Calculated properties

Within r2SCAN, an In atom (neighbours O at 2.10, 2.19, 2.21 and 2.24 Å; H at 1.74 Å; nearest metal In at 3.33 Å; 1.74 Å from the defect) at an O vacancy holding two H (charge 0; as two H on metals; the missing O was bonded to 1 In and 2 Ga; nearest metals Ga at 2.0 Å, Ga at 2.2 Å, In at 2.7 Å, In at 3.4 Å and In at 3.6 Å) in amorphous In-Ga-Zn-O (In:Ga:Zn = 3:1:1) (remark: such values missed their lab check, which had only other elements; a learned potential made the glass) is found to have an indium-115 quadrupolar coupling C_Q of -229 MHz and an asymmetry parameter of the nuclear quadrupole interaction of 0.84.